Calculations on substitutional vanadium on the Sn site (next to 2 S and 4 Te) in TiSn3S4Te4 (C2, no. 5) (sublattice concentration 1/6) with MACE-MPA-0 (machine-learned potential) yield a substitutional energy of -0.95 eV.
Calculations on substitutional Y on the Lu site in Lu3Al5O12 (Ia-3d, no. 230) (sublattice concentration 1/12) with hybrid DFT (HSE06) yield a substitutional energy of -0.20 eV.
With hybrid DFT (HSE06), we obtain for N substituting for O (site 2 of 4) in SiO2 (Pmma) (1 in 24) a substitutional energy of 5.40 eV.
With DFT (r2SCAN), we obtain for substitutional Zn on the Cd site (3-fold site) in KCd4P3 (R-3m, no. 166) (sublattice concentration 1/16) a substitutional energy of -0.19 eV.
With DFT (PBEsol), we obtain for substitutional Sr on the Na site in NaCrF6 (Fm-3m, no. 225) (sublattice concentration 1/4) a substitutional energy of -4.78 eV.
With DFT (PBEsol), we obtain for substitutional W on the Ti site (next to 4 Co, 4 Ru and 6 Ti) in Ti3RuCoCu (P4mm, no. 99) (sublattice concentration 1/12) a substitutional energy of 1.62 eV.
Calculations on As substituting for Te (site 2 of 2) in Ge6SSe3Te2 (P1) (1 in 8) with hybrid DFT (HSE06) (remark: doubtful: the cell isn't fully relaxed) yield a substitutional energy of 0.46 eV.
With r2SCAN+D4+SOC, we obtain for substitutional Si on the Ga site (site 3 of 6) in Ga6AlP6As (R3m, no. 160) (sublattice concentration 1/18) (remark: doubtful: it includes the strain energy of another functional's geometry) a substitutional energy of 1.81 eV.
With rev-vdW-DF2, we obtain for substitutional Sn on the Ga site (12-fold site) in AgGa6 (P4/mmm, no. 123) (sublattice concentration 1/24) (remark: doubtful: it includes the strain energy of another functional's geometry) a substitutional energy of 0.28 eV.
With hybrid DFT (HSE06), we obtain for substitutional H on the O site in reidite (ZrSiO4) (sublattice concentration 1/16) a substitutional energy of 6.10 eV.
Calculations on substitutional Bi on the Si site in FeSi (Pm-3m, no. 221) (sublattice concentration 1/16) with DFT (PBEsol) yield a substitutional energy of 5.85 eV.
With hybrid DFT (HSE06), we obtain for substitutional Au on the Ni site in Hf2ZrNi (P4/mmm, no. 123) (sublattice concentration 1/8) a substitutional energy of -0.11 eV.
With DFT (PBEsol), we obtain for substitutional Nb on the Y site (site 1 of 2) in cubic Y2O3 (Ia-3, no. 206) (sublattice concentration 1/16) a substitutional energy of 4.66 eV.
Calculations on substitutional Tl on the Al site in ScFe2Al4 (I4/mmm, no. 139) (sublattice concentration 1/16) with hybrid DFT (HSE06) yield a substitutional energy of 1.37 eV.
Calculations on substitutional Hf on the Cu site in wurtzite-stannite MgCu2SiS4 (sublattice concentration 1/8) with DFT (PBEsol) yield a substitutional energy of 1.48 eV.
Calculations on substitutional Re on the Ta site in Ta2O5 (Cmmm, no. 65) (sublattice concentration 1/8) with SevenNet-l3i5 (machine-learned potential) yield a substitutional energy of 5.44 eV.